First-principles data

Calculations on bulk Janus 3R-MoSSe (under uniaxial strain of +3% in the [11-20] direction) with vdW-DF2 yield a lowest zone-center optical phonon frequency (negative if imaginary) of 171.7 cm-1.
Experimentally, Si3N4 (amorphous) has an electron mass of 0.5 m_e (film, approximate value). With GGA-PBE, we obtain for γ-Si3N4 (Fd-3m) (+2.4% biaxial strain in the (001) plane) a conduction-band effective mass of 0.38 m₀.